Simulation summary

When CsRbUO4 (I4mm) is calculated with r2SCAN, the m_e* (DOS) is 48 m_0, the 300 K effective density of conduction-band states N_C is 8.5e+21 cm^-3, the energy separation to the next conduction band is 0.08 eV, the effective mass of a hole (m*_h) is 2.4 m_0, the valence-band density-of-states effective mass is 2.4 m_0 and the N_V (300 K) is 9.4e+19 cm^-3.
When Mg2Cu2Ga3 (C2/m) is calculated with r2SCAN, the modulus of elasticity in shear is 40.1 GPa, the Young's modulus E is 104 GPa, the Poisson coefficient is 0.29, the theoretical density is 5.69 g/cc, the modulus of hydrostatic compression is 81.2 GPa and the universal anisotropy index A^U is 0.82.
When Rb3LiPu2Se6 (C2/m) is calculated with r2SCAN+rVV10 shifted to the HSE06 gap, the computed onset–gap separation (E_onset − E_gap) is 0.17 eV, the absorption threshold for vertical transitions at α = 10 μm⁻¹ is 1.46 eV, the α_dir(589 nm) is 24 per μm and the ideal solar cell efficiency for a 0.5 μm thick absorber with direct absorption only is 28.7 %.
We ran r2SCAN on V3W (Fm-3m) (remark: metallic, and in good metals electrons carry most of the heat) and found that its electronic thermal conductivity from the Wiedemann–Franz law at 300 K is 50 W/mK, its Pugh ratio (K/G) is 3.30, its longitudinal speed of sound is 5.16 km/s, its transverse speed of sound is 2.40 km/s, its mean sound velocity v_m is 2.70 km/s, its Debye temperature is 333 K and its amorphous limit of the lattice thermal conductivity is 0.95 W/mK.
When CaSb4O4(SO4)2(OH)2·2H2O (C2/c) is calculated with r2SCAN+rVV10, the 5s orbital population per Sb atom (occupied states) is 1.6, the barycentre of the filled part of the Sb 5s band referenced to the valence band edge E_v is -5.74 eV, the 5p orbital population per Sb atom (occupied states) is 1.5, the barycentre of the filled part of the Sb 5p band referenced to the valence band edge E_v is -3.44 eV, the 1s orbital population per H atom (occupied states) is 0.3 and the barycentre of the filled part of the H 1s band referenced to the valence band edge E_v is -6.82 eV.
When Ac2HgS4 (C2/m) is calculated with r2SCAN+rVV10, the mean atoms-in-molecules (AIM) basin volume for Hg is 30.8 Å^3, the mean atoms-in-molecules (AIM) basin volume for Ac is 24.8 Å^3 and the mean atoms-in-molecules (AIM) basin volume for S is 32.2 Å^3.
We ran r2SCAN+rVV10 on TlBiSe2 (R-3m) and found that its m_e* in the ab plane is 0.14 m_0 and its electron effective mass along the c axis is 0.16 m_0.
We ran r2SCAN+U on Tl3UI2F6 (C2/m) and found that its m_e* (DOS) is 29 m_0, its 300 K effective density of conduction-band states N_C is 3.9e+21 cm^-3, its energy separation to the next conduction band of the same spin is 0.00 eV, its energy of the opposite-spin conduction band minimum above the CBM is 0.05 eV, its effective mass of a hole (m*_h) is 0.65 m_0 and its valence-band density-of-states effective mass is 0.88 m_0.